Calculated properties

interstitially incorporated O close to where an amorphous Al2O3 film meets bixbyite-phase In2O3(001), in a-Al2O3 2.7 Å from interface 2, nearest neighbours 1 Al + 1 In + 1 O when q = +2, 2 Al + 2 In when q = -2 by HSE06 (remark: one site in one model; the defect moves or rebonds away from this site; its depth differs with its charge) → total spin magnetization in charge state -1 1 μ_B, minimum bond length at the O atom (O–Al bond), charge state -1 1.818 Å, IAO charge of the O atom, charge state -1 -0.56 e, largest atomic Hirshfeld spin population, on O, charge state -1 0.66 μ_B
interstitial F near the interface of amorphous HfO2 on amorphous InGaZn4O7, 0.4 Å into the amorphous InGaZn4O7 from interface 2, bonded to 2 Hf at charge +1, bonded to 1 Hf at charge -1 by HSE06 (remark: one site in one model; the defect moves or rebonds away from this site) → total spin magnetization in charge state 0 1 μ_B, minimum bond length at the F atom (F–Hf bond), charge state 0 2.080 Å, IAO charge of the F atom, charge state 0 -0.54 e, largest atomic Hirshfeld spin population, on O, charge state 0 0.63 μ_B
O vacancy with 2 H atoms added near the interface between orthorhombic Hf0.5Zr0.5O2(100) and amorphous SiO2, depth into orthorhombic Hf0.5Zr0.5O2 from interface 1: 3.0 Å by HSE06 (remark: one site in one model; the passivant doesn't stay bonded at the defect; its depth differs with its charge) → total spin magnetization in charge state +3 1 μ_B, largest atomic Hirshfeld spin population, on Hf, charge state +3 0.26 μ_B
a regular Si-Si bond with added 2 Cl near the interface of nitrided SiO2 on Si(001), 1.2 Å into the Si from interface 1 by HSE06 (remark: one site in one model) → total spin magnetization in charge state -1 1 μ_B, largest atomic Hirshfeld spin population, on Si, charge state -1 0.15 μ_B
interstitial O near the interface of amorphous Al2O3 on amorphous SiO2, 0.1 Å into the amorphous SiO2 from interface 2, bonded to 1 Al + 1 O at charge +1, bonded to 3 Al at charge -2 by HSE06 (remark: one site in one model) → total spin magnetization in charge state +1 1 μ_B, d(O–O), shortest bond of the O atom, q = +1 1.300 Å, IAO charge of the O atom, charge state +1 -0.23 e, largest atomic Hirshfeld spin population, on O, charge state +1 0.55 μ_B
C_Se/V_Se complex (vacancy on the opposite side of the layer) in free-standing monolayer 2H-MoSe2 by HSE06 (remark: such sites, shapes and spins missed their lab check) → M_tot (spin only, q = +1) 1 μ_B, nearest-neighbour C–Mo distance in charge state +1 1.91 Å, Bader charge of the C atom in charge state +1 -1.24 e, M_tot (spin only, q = 0) 0.0 μ_B, nearest-neighbour C–Mo distance in charge state 0 1.95 Å, Bader charge of the C atom in charge state 0 -1.21 e
an O vacancy near the interface of amorphous La2O3 on amorphous SiO2, 3.3 Å into the amorphous SiO2 from interface 1, at a site bonded to 2 Si by HSE06 (remark: one site in one model) → total spin magnetization in charge state -1 1 μ_B, shortest distance between Si atoms on opposite sides of the vacancy, charge state -1 2.45 Å, largest atomic Hirshfeld spin population, on Si, charge state -1 0.52 μ_B
an O vacancy with added F near the interface of SiO2 on the polar faces of Al0.25Ga0.75N, 1.0 Å into the amorphous SiO2 from interface 1, the metal face, (0001), of Al0.25Ga0.75N against SiO2 by HSE06 (remark: one site in one model) → total spin magnetization in charge state -1 0.00 μ_B, minimum bond length at the F atom (F–Si bond), charge state -1 1.736 Å, IAO charge of the F atom, charge state -1 -0.47 e